crystal & space group & case & method & remark & result \\
\hline
(100)-oriented Nb$_2$O$_8$TiV surface & #65 & thickness t = 9.9 Å & DFT-HSE06 & doubtful: it includes the strain energy of another functional's geometry & surface energy 1.15 J/m2 \\
Mg2GeSiO6 & P21/c & (010) surface, 7.6 Å film & PBEsol+D3(BJ) & - & electron affinity 3.59 eV \\
Sc3SiC & Pm-3m & neutral C-on-Si antisite, 35-atom cell, from the pure elements & optB88-vdW & doubtful: it includes the strain energy of another functional's geometry & defect formation energy 3.60 eV \\
MgRh4Se8 & F-43m & - & OFR2 & - & density of states within about 0.4 eV of the Fermi level 0.666 states/eV per atom \\
In$_2$S$_2$Se & - & $\mathrm{V_{Se}}^{×}$ center in a sheet, 35-atom host supercell, chemical potentials taken from the elemental phases & r2SCAN+SOC & doubtful: it includes the strain energy of another functional's geometry & defect formation energy 1.91 eV \\
molybdenite (molybdenum disulphide) & #194 & $\mathrm{Hf_{Mo}}$ center, doped with 25% hafnium & MS2 & - & calculated gap between filled and empty levels 0.000 eV \\
Ba$_4$GeP & #70 & $\mathrm{V_{P}}^{×}$ center, 24 atoms/cell & DFT-HSE06 & - & density of states within about 0.4 eV of the Fermi level 0.543 states/eV per atom \\
(010)-oriented CuLaO$_3$ surface & #40 & thickness t = 19.0 Å & MACE-MPA-0 (machine-learned potential) & - & surface energy 0.95 J/m2 \\